Calculated properties

A (10-10) surface slab of ScAuSn (≈8-Å-thick layer with the outermost Au substituted by Ag, indices in the ordered crystal's lattice basis) was studied in mBEEF, where its work function φ equals 4.5 eV.

A (0 0 1) slab of orthorhombic EuNiSi2 (Cmcm) (film 8.0 angstroms in thickness) was studied in optB86b-vdW+U (remark: not the ground state), where its work function φ equals 4.1 eV.